Calculated properties

KSc2B2O2 (#166) by r2SCAN+rVV10 => bulk elastic modulus 140 GPa
Mn2Ni2Sn3 (#62), (100) slab by r2SCAN => work function Φ 4.35 eV
NaAcMg4Zn12N12 (P1) by r2SCANh => calculated Eg^dir 0.94 eV, mass density 5.72 g/cm^3, energy above the convex hull of competing phases 31 meV/atom
Ba4Nd4Cd4HF (#82) by r2SCAN+rVV10 => volume 32.1 A^3/atom
HfZr3TiTcSe12 (#1), (001) slab by r2SCAN+rVV10 => γ_surf 0.17 J/m2
CaNi2O4 (Fddd) by HSE06 (remark: the magnetic order is undecided) => net magnetic moment μ 0.29 Bohr magnetons per atom
Ba3SnMo4O16 (C2) by r2SCAN => mass density 4.89 g/cm^3, energy above the convex hull of competing phases 34 meV/atom, cohesive energy (E_coh) 5.76 eV atom⁻¹
InAlN2 (#26) by r2SCAN+rVV10 => calculated band gap 1.77 eV [measured: Al0.5In0.5N (alloy, wurtzite, P63mc): optical gap 2.56 eV (film, sputtered on sapphire, degenerate n-type 10^20-10^21 cm-3, Burstein-Moss shifted)]
Ag2Ru2O7 (#15) by r2SCAN => volume 11.5 A^3/atom
Y2Zn16Al (R3m) by r2SCAN => volume 15.5 A^3/atom
HgBeTe2 (#84) by G0W0 from r2SCAN (with r2SCAN's spin-orbit coupling added) => minimum vertical band gap from one-shot GW with spin-orbit coupling 2.37 eV, calculated energy difference between the lowest direct and fundamental quasiparticle gaps (G₀W₀ including spin–orbit coupling) 0.00 eV
Cd7Zn24GeSiTe31 (#160) by r2SCAN => net magnetic moment μ 0.00 Bohr magnetons per atom